Simulation summary

- Pt2IrTiSc2 (space group P4mm, No. 99), wavelength: 633, thickness: 10: PBEsol, for the best-conducting or the mean polarisation (remark: above a zero of ε1 at 2.09 eV that is too damped to count) energy of the lowest plasmon for the best-conducting or the mean polarisation 12.60 eV
- InRuY2 (space group P4/mmm, No. 123): r2SCAN, for the best-conducting or the mean polarisation (remark: above a zero of ε1 at 1.06 eV that is too damped to count) energy of the lowest plasmon for the best-conducting or the mean polarisation 12.26 eV
- CdY4Te3 (space group Pm-3m, No. 221): r2SCAN+rVV10, for the best-conducting or the mean polarisation energy of the lowest plasmon for the best-conducting or the mean polarisation 15.59 eV
- In2Ca2SrGe (space group Cmcm, No. 63): r2SCAN, for the best-conducting or the mean polarisation energy of the lowest plasmon for the best-conducting or the mean polarisation 11.41 eV
- PdCl3 (space group Immm): r2SCAN+rVV10, for the best-conducting or the mean polarisation energy of the lowest plasmon for the best-conducting or the mean polarisation 4.10 eV
- PbAu3AcRa (space group P3m1, No. 156), wavelength: 633, thickness: 10: r2SCAN, for the best-conducting or the mean polarisation energy of the lowest plasmon for the best-conducting or the mean polarisation 9.31 eV
- RuPtBe2 (space group Fm-3m): r2SCAN, for the best-conducting or the mean polarisation (remark: above a zero of ε1 at 2.60 eV that is too damped to count) energy of the lowest plasmon for the best-conducting or the mean polarisation 23.79 eV
- Mg2PtGa (space group Fm-3m): r2SCAN, for the best-conducting or the mean polarisation energy of the lowest plasmon for the best-conducting or the mean polarisation 14.29 eV
- Cu8KSe8 (space group P-3m1, No. 164): r2SCAN+rVV10, for the best-conducting or the mean polarisation energy of the lowest plasmon for the best-conducting or the mean polarisation 2.01 eV
- GaAuMg (space group F-43m, No. 216): r2SCAN, for the best-conducting or the mean polarisation energy of the lowest plasmon for the best-conducting or the mean polarisation 2.99 eV
- CdHgMg (space group Amm2, No. 38): r2SCAN, for the best-conducting or the mean polarisation energy of the lowest plasmon for the best-conducting or the mean polarisation 8.55 eV
- BiK (space group Imma, No. 74): r2SCAN, for the best-conducting or the mean polarisation (remark: above a zero of ε1 at 0.63 eV that is too damped to count) energy of the lowest plasmon for the best-conducting or the mean polarisation 3.66 eV
- PtLi2P (space group R3m, No. 160), wavelength: 633, thickness: 10: r2SCAN, for the best-conducting or the mean polarisation energy of the lowest plasmon for the best-conducting or the mean polarisation 18.12 eV, photon energy at which transitions between bands give an ε2 of 1 for the best-conducting or the mean polarisation 0.79 eV
- CaSiB (space group P-6m2, No. 187): r2SCAN, for the best-conducting or the mean polarisation (remark: above a zero of ε1 at 1.47 eV that is too damped to count) energy of the lowest plasmon for the best-conducting or the mean polarisation 15.75 eV
- BiPtBa (space group P-6m2, No. 187): r2SCAN+rVV10, for the best-conducting or the mean polarisation energy of the lowest plasmon for the best-conducting or the mean polarisation 2.79 eV
- Au2ZrAl (space group Fm-3m): r2SCAN, for the best-conducting or the mean polarisation (remark: above a zero of ε1 at 1.03 eV that is too damped to count) energy of the lowest plasmon for the best-conducting or the mean polarisation 13.04 eV
- Al6NiBa7Si7 (space group P-6m2, No. 187): r2SCAN, for the best-conducting or the mean polarisation (remark: above a zero of ε1 at 1.28 eV that is too damped to count) energy of the lowest plasmon for the best-conducting or the mean polarisation 11.23 eV
- ScTc3C (space group Pm-3m): r2SCAN, for the best-conducting or the mean polarisation energy of the lowest plasmon for the best-conducting or the mean polarisation 11.98 eV
- Nb2NaS4 (space group P2/m, No. 10), wavelength: 633, thickness: 10: r2SCAN, for the best-conducting or the mean polarisation energy of the lowest plasmon for the best-conducting or the mean polarisation 20.92 eV
- Y2CaC6 (space group C2/m, No. 12): r2SCAN, for the best-conducting or the mean polarisation energy of the lowest plasmon for the best-conducting or the mean polarisation 2.84 eV
- Mg3SrP (space group Pm-3m, No. 221): r2SCAN, for the best-conducting or the mean polarisation (remark: above a zero of ε1 at 1.24 eV that is too damped to count) energy of the lowest plasmon for the best-conducting or the mean polarisation 11.65 eV
- AuLi2 (space group I4/mcm, No. 140): r2SCAN, for the best-conducting or the mean polarisation energy of the lowest plasmon for the best-conducting or the mean polarisation 8.43 eV
- ZnSrSb2 (space group I4/mmm, No. 139): r2SCAN+rVV10, for the best-conducting or the mean polarisation energy of the lowest plasmon for the best-conducting or the mean polarisation 13.70 eV
- Cu6BaP2 (space group P4/mmm, No. 123): r2SCAN, for the best-conducting or the mean polarisation (remark: above a zero of ε1 at 1.60 eV that is too damped to count) energy of the lowest plasmon for the best-conducting or the mean polarisation 12.77 eV
- VAg2O4 (space group I-42m, No. 121): r2SCAN+rVV10, for the best-conducting or the mean polarisation energy of the lowest plasmon for the best-conducting or the mean polarisation 1.10 eV
- Bi3ThTe (space group P4/nmm, No. 129): r2SCAN, for the best-conducting or the mean polarisation energy of the lowest plasmon for the best-conducting or the mean polarisation 15.64 eV
- ThCBr (space group C2/m, No. 12): r2SCAN+rVV10, for the best-conducting or the mean polarisation energy of the lowest plasmon for the best-conducting or the mean polarisation 1.50 eV
- MgPd4In3 (space group Im-3m), wavelength: 633, thickness: 10: PBEsol, for the best-conducting or the mean polarisation (remark: above a zero of ε1 at 2.23 eV that is too damped to count) energy of the lowest plasmon for the best-conducting or the mean polarisation 12.22 eV
- InSn5Ta2S4 (space group P-6m2): r2SCAN+rVV10, for the best-conducting or the mean polarisation (remark: above a zero of ε1 at 1.19 eV that is too damped to count) energy of the lowest plasmon for the best-conducting or the mean polarisation 4.95 eV
- Nb2Sr3O7 (space group I4/mmm, No. 139), wavelength: 633, thickness: 10: r2SCAN+rVV10, for the best-conducting or the mean polarisation energy of the lowest plasmon for the best-conducting or the mean polarisation 1.94 eV
- Pt2SrSi2 (space group I4/mmm, No. 139): r2SCAN, for the best-conducting or the mean polarisation (remark: above a zero of ε1 at 2.64 eV that is too damped to count) energy of the lowest plasmon for the best-conducting or the mean polarisation 16.26 eV
- SnGaBa (space group P63/mmc, No. 194), wavelength: 1064, thickness: 10: PBEsol, for the best-conducting or the mean polarisation energy of the lowest plasmon for the best-conducting or the mean polarisation 10.63 eV